Simulation summary

[r²SCAN] Fe2TiScO6 in R3 (remark: not the ground state; doubtful): density of states within about 0.4 eV of the Fermi energy = 0.288 states/eV per atom, spin polarization near EF = -100 %
[PET-OMat-S (machine-learned potential)] Al3Ga3NiCoPt2 in Pm: formation energy from the elements = -0.60 eV per atom
[HSE06] Bi2AlGaO6 in R3 (remark: doubtful: it includes the strain energy of another functional's geometry): ΔH_mix relative to BiGaO3 (R3c) and BiAlO3 (R3c) = 5.376 meV/atom
[PBEsol] LaPd2Sb2 in P4/nmm, (100) surface, 6.9 Å film (remark: doubtful): density of states within about 0.2 eV of the Fermi energy = 0.519 states/eV per atom
[rev-vdW-DF2] FeOCl in P2/c, Sn on the Fe site, substituted fraction x = 1/12 (remark: doubtful: the moment doesn't fit the electron count, so bands are partly filled on this k-mesh): net spin magnetization integrated over the cell = 4.359 μB, highest spin magnetic moment among all atomic sites = 3.654 μB
[PBEsol] ScN, thin film exposing the (110) face, ca. 10 Å thick, outermost scandium exchanged for titanium: density of states within about 0.2 eV of the Fermi energy = 0.403 states/eV per atom, spin polarization near EF = 39.38 %, highest spin magnetic moment among all atomic sites = 0.335 μB
[PBE] ordered MgSn0.5Si0.5O3 in R3 (remark: doubtful): hole eff. mass (directional harmonic avg.) = 2.117 m0
[PBEsol] GaIn2As2Sb(010) in Imm2, 12.9 Å thick film: electron affinity = 4.05 eV